{"compound": "vanadium nitride", "space_group": "P-6m2, No. 187", "system": "Cd at the N position, chemical potentials bounded by the elemental phases or spontaneous vacancy formation, competing compounds not considered", "method": "optB86b-vdW on r²SCAN geometries", "remark": "not checked against measurements; a structure wasn't relaxed in its final electronic state", "heat of solution of bulk cadmium at the V-rich limit [eV]": 10.27, "heat of solution of bulk cadmium at the N-rich limit [eV]": 13.00}
{"compound": "tantalum nitride", "space_group": "P-62m, No. 189", "system": "Os at the N position, chemical potentials bounded by the elemental phases or spontaneous vacancy formation, competing compounds not considered", "method": "PBEsol on r²SCAN geometries", "remark": "not checked against measurements; may not be converged with the cell's size", "heat of solution of bulk osmium at the Ta-rich limit [eV]": 6.28, "heat of solution of bulk osmium at the N-rich limit [eV]": 8.97}
{"compound": "rhodium aluminide", "space_group": "Pm-3m, No. 221", "system": "interstitial Br, energetically preferred site, Br with 2 Al and 4 Rh neighbors, HBr as the Br source, H2 released", "method": "PBEsol on rescaled r²SCAN geometries", "remark": "not checked against measurements; the small cell strains the interstitial, raising its energy", "heat of solution without zero-point correction [eV]": 9.27, "solution energy with zero-point vibrational energy (ZPVE) evaluated at the r2SCAN level [eV]": 9.29}
{"compound": "platinum dialuminide", "space_group": "Fm-3m, No. 225", "system": "Au at the Pt position, chemical potentials bounded by the elemental phases or spontaneous vacancy formation, competing compounds not considered", "method": "PBEsol on r²SCAN geometries", "remark": "not checked against measurements", "heat of solution of bulk gold at the Pt-rich limit [eV]": 1.17, "heat of solution of bulk gold at the Al-rich limit [eV]": -1.43}
{"compound": "amorphous GeSe2", "system": "one H2 molecule, at one cell's lowest site, centred 3.56 Å from the nearest atom of the undisturbed glass, closest contact H to Se 3.33 Å", "method": "r²SCAN+rVV10", "remark": "not checked against measurements; a learned potential made the glass", "solution energy (relative to the free gas, negative if bound) [eV]": -0.12, "zero-point energy correction to the solution energy [eV]": 0.04}
{"compound": "niobium trialuminide", "space_group": "I4/mmm, No. 139", "system": "Ge at the Nb position, chemical potentials bounded by the elemental phases or spontaneous vacancy formation, competing compounds not considered", "method": "optB86b-vdW on r²SCAN geometries", "remark": "not checked against measurements", "heat of solution of bulk germanium at the Nb-rich limit [eV]": 3.75, "heat of solution of bulk germanium at the Al-rich limit [eV]": 2.07}
{"compound": "titanium silicon carbide", "space_group": "P6_3/mmc, No. 194", "system": "Ta at the Ti position, lowest-energy inequivalent site", "method": "optB86b-vdW on r²SCAN geometries", "remark": "not checked against measurements", "dissolution energy of Ta with elemental bulk Ta and Ti as reference states [eV]": 0.13}
{"compound": "interstitial Ni in amorphous MgAl2O4", "system": "q = -1, midgap Fermi level, mean over the most stable site in each supercell", "method": "DD-PBE0 on r²SCAN geometries", "remark": "not checked against measurements; a learned potential made the glass", "solution energy (atomic Ni reference) [eV]": 1.33}
{"compound": "TiN", "space_group": "Fm-3m", "system": "interstitial Os", "method": "RPBE on r²SCAN geometries", "remark": "not checked against measurements", "solution energy of Os relative to bulk Os [eV]": 10.27}
{"compound": "interstitial Ti in amorphous Ga2O3", "system": "q = +4, midgap Fermi level, mean over the most stable site in each supercell", "method": "DFT (r2SCAN)", "remark": "not checked against measurements; a learned potential made the glass", "solution energy referenced to bulk Ti [eV]": -6.81, "solution energy (atomic Ti reference) [eV]": -11.45}
{"compound": "ruthenium monosilicide", "space_group": "Pm-3m, No. 221", "system": "V_Si–I complex, I adjacent to 8 Ru and 6 Si, including the cost of creating the vacancy, HI as I source with H2 as by-product, elemental reservoir for the removed Si", "method": "DFT (r2SCAN)", "remark": "not checked against measurements", "heat of solution without zero-point correction [eV]": 6.55, "E_sol (with ZPE) [eV]": 6.58}
{"compound": "molybdenum phosphide", "space_group": "P-6m2, No. 187", "system": "interstitial Ge", "method": "optB86b-vdW on r²SCAN geometries", "remark": "not checked against measurements; it pushes an atom of P off its site", "solution energy of Ge relative to bulk Ge [eV]": 5.72}
{"compound": "TiC", "space_group": "Fm-3m", "system": "interstitial Cl, most stable site, Cl taken from Cl2 gas", "method": "RPBE on rescaled r²SCAN geometries", "remark": "not checked against measurements; the lowest interstitial has a host atom off its site, which may take a high barrier to reach", "heat of solution without zero-point correction [eV]": 3.89, "solution energy with zero-point vibrational energy (ZPVE) evaluated at the r2SCAN level [eV]": 3.94}
{"compound": "divanadium nitride", "space_group": "P-31m, No. 162", "system": "Bi at the vanadium position", "method": "RPBE on r²SCAN geometries", "remark": "not checked against measurements", "dissolution energy of Bi with elemental bulk Bi and V as reference states [eV]": 6.36}
{"compound": "ZrN", "space_group": "Fm-3m", "system": "Pd on N's site", "method": "DFT (r2SCAN)", "remark": "not checked against measurements", "dissolution energy of Pd with bulk Pd and N2 as reference states [eV]": 6.10}
{"compound": "Ti2CN", "space_group": "I4_1/amd, No. 141", "system": "Fe at the Ti position, ordered alloy", "method": "optB86b-vdW on r²SCAN geometries", "remark": "not checked against measurements", "dissolution energy of Fe with elemental bulk Fe and Ti as reference states [eV]": 4.12}
{"compound": "extra Pt atom in fluorosilicate glass (SiOF) with 7% F", "system": "q = +1, midgap Fermi level, mean over the most stable site in each supercell", "method": "PBEsol on r²SCAN geometries", "remark": "not checked against measurements; the glass is a bond-switching model", "solution energy referenced to bulk Pt [eV]": 5.11, "solution energy (atomic Pt reference) [eV]": -1.31}
{"compound": "vanadium disilicide", "space_group": "P6_222, No. 180", "system": "V_Si–B complex, B coordinated by 5 Si and 5 V, vacancy formation energy included, B from B2H6 releasing H2, removed Si referenced to elemental Si", "method": "DFT (r2SCAN)", "remark": "not checked against measurements", "heat of solution without zero-point correction [eV]": 1.42, "E_sol (with ZPE) [eV]": 1.04}
{"compound": "iridium monosilicide", "space_group": "Pnma, No. 62", "system": "V_Ir–S complex, S adjacent to 4 Si and 1 Ir, including the cost of creating the vacancy, H2S as S source with H2 as by-product, elemental reservoir for the removed Ir", "method": "RPBE on rescaled r²SCAN geometries", "remark": "not checked against measurements", "heat of solution without zero-point correction [eV]": 2.67, "solution energy with zero-point vibrational energy (ZPVE) evaluated at the r2SCAN level [eV]": 2.59}
{"compound": "vanadium carbide", "space_group": "Fm-3m, No. 225", "system": "interstitial B, lowest-energy site, B coordinated by 4 C and 4 V, referenced to α-rhombohedral B", "method": "r²SCAN+rVV10 on rescaled r²SCAN geometries", "remark": "not checked against measurements; run without spin, though r2SCAN would give the crystal moments", "heat of solution without zero-point correction [eV]": 1.80}
{"compound": "zirconium disilicide", "space_group": "Cmcm, No. 63", "system": "Pd at the Si position, lowest-energy inequivalent site", "method": "PBEsol on r²SCAN geometries", "remark": "not checked against measurements", "dissolution energy of Pd with elemental bulk Pd and Si as reference states [eV]": -0.52}
{"compound": "rhodium silicide", "space_group": "Pnma, No. 62", "system": "interstitial I, lowest-energy site, I kicks out Si and occupies its site, I coordinated by 6 Rh and 4 Si, host Si displaced off-lattice, I referenced to gas-phase I2", "method": "DFT (r2SCAN)", "remark": "not checked against measurements; the lowest interstitial has a host atom off its site, which may take a high barrier to reach; the small cell strains the interstitial, raising its energy", "heat of solution without zero-point correction [eV]": 5.96, "E_sol (with ZPE) [eV]": 5.99}
{"compound": "Mo3Al", "space_group": "Pm-3n, No. 223", "system": "Sb at the Al position, chemical potentials bounded by the elemental phases or spontaneous vacancy formation, competing compounds not considered", "method": "optB86b-vdW on r²SCAN geometries", "remark": "not checked against measurements", "heat of solution of bulk antimony at the Mo-rich limit [eV]": 0.30, "heat of solution of bulk antimony at the Al-rich limit [eV]": 1.21}
{"compound": "Ta4N5", "space_group": "I4/m, No. 87", "system": "Os at the N position, most stable of the symmetry-inequivalent sites, chemical-potential limits from the pure elements or the onset of spontaneous vacancies, other compounds neglected", "method": "PBEsol on r²SCAN geometries", "remark": "not checked against measurements", "heat of solution of bulk osmium at the Ta-rich limit [eV]": 3.10, "heat of solution of bulk osmium at the N-rich limit [eV]": 5.37}